Calculated properties

DFT (PBEsol) run on RuCaBa₂Se₆ in I4/m finished: density of states within about 0.2 eV of the Fermi level = 0.750 states/eV per atom, spin polarisation near the Fermi level = -7.66 %, shear modulus (Hill average) = 13.80 GPa, Young's modulus (Hill average) = 38.13 GPa, elastic constant C11 = 83.20 GPa, elastic constant C12 = 64.61 GPa